First-principles data

[HSE06 on r2SCAN geometries] a-InGaZnO4 obtained at a quenching rate of 270 K ps⁻¹, Zn atom (bonded to 4 O; 3.52 Å from the defect) at an O vacancy holding one H (charge +1; as H on metal; the missing O was bonded to 1 In and 3 Zn; nearest metals Zn at 1.9 Å, Zn at 2.3 Å, In at 2.6 Å, Zn at 2.9 Å and Ga at 3.2 Å) (remark: such values missed their lab check; a learned potential made the glass; includes a lasting rearrangement of the glass): quadrupole coupling C_Q of ⁶⁷Zn = -9.4 MHz